Simulation summary

formula; system; theory; remark; distance from Ca to its nearest atom [Å]
Si-rich a-SiN:H (13% H) containing one added Ca atom; q = +2, average of the lowest-energy sites of the cells; r²SCAN; "this method missed its lab check; the glass is a bond-switching model"; 2.30